rhombohedral Fe2O3 (ferric oxide) (R-3c, no. 167), -2% axial strain in the [0001] direction / rigid-ion Morse (force field) / energy relative to the unstrained structure 3.015 meV/atom / stress along the uniaxial loading direction (positive for tension) -5.014 GPa
monoclinic NbTa2N3 (Cm, no. 8), (001) biaxial strain, ε = -2.4% / PBE / energy relative to the unstrained structure 29.70 meV/atom / ⟨σ_∥⟩ (tension positive) -18.74 GPa
monoclinic Al3In3PAs5 (Cm, no. 8), -3% axial strain in the [001] direction / PET-MAD-S 1.6 (machine-learned potential) / energy relative to the unstrained structure 6.440 meV/atom / stress along the uniaxial loading direction (positive for tension) -2.776 GPa
FeS (iron(II) sulfide), sheet, uniaxial strain ε_yy = -1.5%, y in-plane and ⊥ shortest lattice vector / SevenNet-l3i5 (machine-learned potential) / energy relative to the unstrained structure 1.530 meV/atom / uniaxial stress (tension positive) -1.004 N/m
monoclinic ordered Hf0.125Ti0.875Si0.875Ge0.125 (Pm, no. 6), ε_biax = +4.5% in the (001) plane, all other strains zero / PET-OMat-S (machine-learned potential) / energy relative to the unstrained structure 58.96 meV/atom / ⟨σ_∥⟩ (tension positive) 12.25 GPa
monoclinic Al3Ga3NP5 (Cm, no. 8), +3% axial strain in the [010] direction / GFN1-xTB (tight binding) / energy relative to the unstrained structure 5.500 meV/atom / stress along the uniaxial loading direction (positive for tension) 2.840 GPa
monoclinic ordered W0.5Mo0.5Si2 (C2/m, no. 12), ε_biax = +2.25% in the (001) plane, all other strains zero / MACE-MPA-0 (machine-learned potential) / energy relative to the unstrained structure 27.05 meV/atom / ⟨σ_∥⟩ (tension positive) 13.40 GPa
trigonal ordered Ga0.5Al0.5N (P3m1, no. 156), +2% axial strain in the [0001] direction / revPBE+D3(BJ) / energy relative to the unstrained structure 4.582 meV/atom / stress along the uniaxial loading direction (positive for tension) 6.939 GPa
orthorhombic SiC (silicon carbide) (Pmm2, no. 25), (010) biaxial strain, ε = +1.2% / PBE (remark: doubtful) / energy relative to the unstrained structure 3.669 meV/atom
trigonal ordered AlP0.5As0.5 (P3m1, no. 156), +3% axial strain in the [0001] direction / PET-OMAD-S (machine-learned potential) / energy relative to the unstrained structure 7.616 meV/atom / stress along the uniaxial loading direction (positive for tension) 3.759 GPa
rhombohedral VTi3C2N2 (R-3m, no. 166), -1.6% axial strain in the [0001] direction / GFN1-xTB (tight binding) / energy relative to the unstrained structure 1.894 meV/atom / stress along the uniaxial loading direction (positive for tension) -4.983 GPa
orthorhombic ordered In0.5Ga0.5P0.5Sb0.5 (Pmm2, no. 25), (001) biaxial strain, ε = +1% / PBE+D3(BJ) / energy relative to the unstrained structure 1.213 meV/atom / ⟨σ_∥⟩ (tension positive) 0.815 GPa
Hf2ZrTiN4 (Cm), -1.5% biaxial strain in the (001) plane / PET-MAD-S 1.6 (machine-learned potential) / energy relative to the unstrained structure 7.223 meV/atom / ⟨σ_∥⟩ (tension positive) -7.053 GPa
trigonal Mg2HgSeTe2 (P3m1, no. 156), (0001) biaxial strain, ε = -1.2% / PBE+D3(BJ) / energy relative to the unstrained structure 2.028 meV/atom / ⟨σ_∥⟩ (tension positive) -0.823 GPa
monoclinic ordered Ta0.5Nb0.5P (C2, no. 5), (010) biaxial strain, ε = -1% / PBE / energy relative to the unstrained structure 4.005 meV/atom / ⟨σ_∥⟩ (tension positive) -3.921 GPa
HfMoN2 (P-6m2), -2% biaxial strain in the (0001) plane / PET-MAD-S 1.6 (machine-learned potential) / energy relative to the unstrained structure 16.77 meV/atom / ⟨σ_∥⟩ (tension positive) -12.93 GPa
monoclinic ordered Sn0.25Ge0.5Si0.25O2 (C2, no. 5), ε_biax = +3% in the (100) plane, all other strains zero / SevenNet-0 (machine-learned potential) / energy relative to the unstrained structure 3.358 meV/atom / ⟨σ_∥⟩ (tension positive) 1.060 GPa
cubic barium stannate, +1% axial strain in the [001] direction / RPBE / energy relative to the unstrained structure 0.828 meV/atom / stress along the uniaxial loading direction (positive for tension) 1.859 GPa
rhombohedral Al2NP (R3m, no. 160), (0001) biaxial strain, ε = -1.2% / LDA / energy relative to the unstrained structure 3.209 meV/atom / ⟨σ_∥⟩ (tension positive) -2.833 GPa
CdTe (cadmium telluride), +0.5% axial strain in the [111] direction / bond-order (force field) / energy relative to the unstrained structure 0.134 meV/atom / stress along the uniaxial loading direction (positive for tension) 0.252 GPa
HfZrC2 (R-3m), +1.5% shear strain between [1-100] and [0001] / PET-OMAD-S (machine-learned potential) / energy relative to the unstrained structure 1.504 meV/atom / shear stress σ_s 2.615 GPa
orthorhombic InCuCoSb (Pmn21, no. 31), (001) biaxial strain, ε = +2.4% / PET-OMat-S (machine-learned potential) / energy relative to the unstrained structure 6.224 meV/atom / ⟨σ_∥⟩ (tension positive) 2.332 GPa
monoclinic MoZrSi4 (P2, no. 3), +1.6% axial strain in the [001] direction / SevenNet-l3i5 (machine-learned potential) / energy relative to the unstrained structure 1.615 meV/atom / stress along the uniaxial loading direction (positive for tension) 2.085 GPa
monoclinic ordered Ta0.25Nb0.75P (C2, no. 5), +2.25% axial strain in the [100] direction / PBEsol / energy relative to the unstrained structure 9.413 meV/atom / stress along the uniaxial loading direction (positive for tension) 8.693 GPa
monoclinic Si (silicon) (C2/m, no. 12), (001) biaxial strain, ε = -0.8% / modified Tersoff (force field) / energy relative to the unstrained structure 1.350 meV/atom / ⟨σ_∥⟩ (tension positive) -1.302 GPa
monoclinic In6Se7 (P21/m, no. 11), +0.8% axial strain in the [010] direction / PET-OMat-S (machine-learned potential) / energy relative to the unstrained structure 0.280 meV/atom / stress along the uniaxial loading direction (positive for tension) 0.410 GPa
SrCaZrTiO6 (P4/n), +1.2% uniaxial strain along [110] / rigid-ion Morse (force field) / energy relative to the unstrained structure 1.206 meV/atom / stress along the uniaxial loading direction (positive for tension) 2.510 GPa
Ba2TiSnO6 (P4/mmm), +1% biaxial strain in the (001) plane, other dimensions held / rigid-ion Morse (force field) / energy relative to the unstrained structure 2.880 meV/atom / ⟨σ_∥⟩ (tension positive) 3.341 GPa
monoclinic ordered Mg0.5Zn0.5O (Cm, no. 8), ε_biax = +1.5% in the (001) plane, all other strains zero / rigid-ion Morse (force field) / energy relative to the unstrained structure 4.675 meV/atom / ⟨σ_∥⟩ (tension positive) 4.073 GPa
trigonal ZrSiC2 (P3m1, no. 156), (0001) biaxial strain, ε = -1% / PBEsol / energy relative to the unstrained structure 2.791 meV/atom / ⟨σ_∥⟩ (tension positive) -3.277 GPa
orthorhombic VWTa3C5 (Imm2, no. 44), ε_biax = +2% in the (001) plane, all other strains zero / MACE-MPA-0 (machine-learned potential) / energy relative to the unstrained structure 20.67 meV/atom / ⟨σ_∥⟩ (tension positive) 14.73 GPa
orthorhombic Bi2Se3 (bismuth selenide) (Pnma, no. 62), (100) biaxial strain, ε = +1% / GFN1-xTB (tight binding) / energy relative to the unstrained structure 1.743 meV/atom / ⟨σ_∥⟩ (tension positive) 1.093 GPa